First-principles data

CsSiHTeSe [Cm] by r²SCAN+rVV10 -> hole mass (along b) 0.39 m_e, hole mass (at 10° from the normal to the ab plane) 4.3 m_e, hole mass (at 10° from a) 12 m_e
Ca₂MgSn₃Te₆ [C2/m] by r²SCAN+rVV10 -> energy of formation -0.89 eV/atom
SrGaAl3 [I4mm] by r²SCAN -> wavelength (dip in reflectance) 720 nm, reflectance (dip in reflectance) 50 %
Ca₃Mn₂AmO₈ [P4mm] by r²SCAN+U -> site moments (Am) 5.30 μB
SrHf₁₅O₃₁ [P1] by r²SCAN -> hole mass (at 6° from [1−1−1]) 5.6 m_e, hole mass (at 13° from [1−11]) 7.9 m_e, hole mass (at 6° from [110]) 14 m_e
TlCrBrCl₂ [P4/mmm] by r²SCAN+U+rVV10 -> states at the Fermi level per eV per atom of its element (Tl 6s) 0.00, states at the Fermi level per eV per atom of its element (Tl 6p) 0.002, states at the Fermi level per eV per atom of its element (Cr 3d) 0.57, states at the Fermi level per eV per atom of its element (Br 4p) 0.065, states at the Fermi level per eV per atom of its element (Cl 3p) 0.047
LiCuNp₂O₂Se₂ [P4̄m2] by r²SCAN shifted to the HSE06 gap -> refractive index at 589 nm (across c) 2.94, refractive index at 589 nm (along c) 2.73
CaPd(BO₃)₂ [R3̄] by r²SCAN -> elastic constant (C15) -13.3 GPa
Bi(HSeO₃)(SeO₃) [Cmc2₁] by r²SCAN+rVV10 shifted to the HSE06 gap -> onset of direct absorption at 1 per μm 5.25 eV, calculated onset above band gap 0.17 eV, onset of direct absorption at 10 per μm 5.52 eV, direct absorption at 589 nm 0.00 per μm, efficiency of an ideal solar cell 0.5 μm thick by direct absorption 0.0 %
Mn2VGe [Fm-3m] by r²SCAN -> wavelength (dip in reflectance) 470 nm, reflectance (dip in reflectance) 50 %
SrPdIrO₆ [P3̄1c] by r²SCAN -> elastic constant (C11) 199 GPa, elastic constant (C12) 105 GPa, elastic constant (C13) 68.3 GPa, elastic constant (C33) 108 GPa, elastic constant (C44) 42.1 GPa, elastic constant (C15) 13.0 GPa
Ag₂CuTaS₄ [Pmn2₁] by r²SCAN -> distance to the next valence band 0.28 eV